First-principles data

Pt₃ScMg₂ (#123) by HSE06 => lowest zone-centre optic mode frequency (negative when imaginary) 83.48 1/cm
TiZrTe₄ (#10) by rVV10 => lowest zone-centre optic mode frequency (negative when imaginary) 64.90 1/cm
Cu2Sb-type MnGeAl (P4/nmm) by PBEsol => lowest zone-centre optic mode frequency (negative when imaginary) -60.08 1/cm
TlTa₃ (#123), at a pressure of 3 GPa by HISS => lowest zone-centre optic mode frequency (negative when imaginary) 117.6 1/cm
AlPdLa (#187) by MACE-MPA-0 (machine-learned potential) => lowest zone-centre optic mode frequency (negative when imaginary) 86.31 1/cm
Cd4ZnSSe4 (R3m) by PBEsol => lowest zone-centre optic mode frequency (negative when imaginary) 24.99 1/cm
AcScTeO6 (P312), +1% uniaxial strain along [0001] by PBEsol => lowest zone-centre optic mode frequency (negative when imaginary) 93.75 1/cm
InAlN2 (R-3m), +1.2% biaxial strain in the (0001) plane by PBEsol => lowest zone-centre optic mode frequency (negative when imaginary) 180.4 1/cm
wurtzite CdS, +1% axial strain in the [0001] direction by AM05 => lowest zone-centre optic mode frequency (negative when imaginary) 47.03 1/cm
NbSe₂ (#166) by r2SCAN+D3(BJ) => lowest zone-centre optic mode frequency (negative when imaginary) 144.4 1/cm
InBi₃S₆ (#160), +3% equibiaxial strain in (0001) by PET-MAD-S 1.6+D3(BJ) (machine-learned potential) => lowest zone-centre optic mode frequency (negative when imaginary) 19.64 1/cm
Pd₂La₂GeAs (#187), at a pressure of 1 GPa by r2SCAN => lowest zone-centre optic mode frequency (negative when imaginary) 45.59 1/cm
GaIr₃V₂ (#123) by MACE-MPA-0 (machine-learned potential) => lowest zone-centre optic mode frequency (negative when imaginary) 46.49 1/cm
C11b PdTi₂, -2.25% axial strain in the [100] direction by PBEsol => lowest zone-centre optic mode frequency (negative when imaginary) 157.7 1/cm
Sn₃Ga₃Au₂CuZr₃ (#2), -1% equibiaxial strain in (010) by r2SCAN => lowest zone-centre optic mode frequency (negative when imaginary) 36.36 1/cm
Zn₃HgS₂Te₂ (#160) by r2SCAN => lowest zone-centre optic mode frequency (negative when imaginary) 18.97 1/cm
1T-TiTe₂ (#164), +1.5% axial strain along [11̄00] at fixed cross-section by LDA => lowest zone-centre optic mode frequency (negative when imaginary) 102.4 1/cm
Nb₃B₄ (#71), -0.8% equibiaxial strain in (100) by MACE-MPA-0 (machine-learned potential) => lowest zone-centre optic mode frequency (negative when imaginary) 196.8 1/cm
hexagonal diamond Si (#194), +2% equibiaxial strain in (112̄0) by PBEsol => lowest zone-centre optic mode frequency (negative when imaginary) 101.5 1/cm
AlIr₂Ti (#139) by HSE06 => lowest zone-centre optic mode frequency (negative when imaginary) 124.9 1/cm
Ni₂Al₃ (#71) by r2SCAN => lowest zone-centre optic mode frequency (negative when imaginary) 94.04 1/cm
CrFe4Co (F-43m) by r2SCAN => lowest zone-centre optic mode frequency (negative when imaginary) 113.9 1/cm
CuIn4AlTe8 (P-42m) by r2SCAN => lowest zone-centre optic mode frequency (negative when imaginary) 36.37 1/cm
InPd₃Mg₂ (#166) by PBEsol => lowest zone-centre optic mode frequency (negative when imaginary) -35.63 1/cm
Ag₂BaSiTe₃Se (#8) by r2SCAN => lowest zone-centre optic mode frequency (negative when imaginary) 12.71 1/cm
Ru₇Ag (#123) by HSE06 => lowest zone-centre optic mode frequency (negative when imaginary) 71.86 1/cm
LuCsS₂O₈ (#164) by r2SCAN (remark: doubtful: two programs disagree under PBEsol) => lowest zone-centre optic mode frequency (negative when imaginary) -64.99 1/cm
BaSiF₆ (#166), +1% axial strain in the [0001] direction by r2SCAN => lowest zone-centre optic mode frequency (negative when imaginary) -27.08 1/cm
NaAg3SnSe4 (P-43m) by PET-OMAD-S (machine-learned potential) => lowest zone-centre optic mode frequency (negative when imaginary) -30.46 1/cm
BiSnPd₄ (#216) by HSE06 => lowest zone-centre optic mode frequency (negative when imaginary) -97.63 1/cm
CuNiCo (#107) by HSE06 => lowest zone-centre optic mode frequency (negative when imaginary) 144.2 1/cm
L10 PtFe, at a pressure of 12 GPa by HSE06 => lowest zone-centre optic mode frequency (negative when imaginary) 184.1 1/cm